Computed values

formula  case  functional  remark  binding energy per atom against free atoms (positive if bound) [eV]
a 2-atom Bi cluster on monolayer 1T-SnS2  lowest form found, unreacted with the surface  rev-vdW-DF2  the same calculation in r2SCAN+rVV10 missed its lab check  1.89
3-atom Sn cluster on the β-Si$_3$N$_4$(10$\bar{1}$0) surface with NH$_2$ and NH groups at 4.5 and 4.5 per nm², respectively  minimum-energy configuration found, non-reacted with the surface  PBEsol  the same calculation in r2SCAN+rVV10 missed its lab check; may include a change of the surface itself; the program warned about an electronic state  2.38
InP(110)-supported Mn_4 cluster (bare support)  minimum-energy configuration found, non-reacted with the surface  HSE06+D3(BJ)//r²SCAN+rVV10  the same calculation in r2SCAN+rVV10 missed its lab check; an atom lies within the surface; rests on an intact structure that is metastable against reacting with the surface; its magnetic state differs between methods  2.55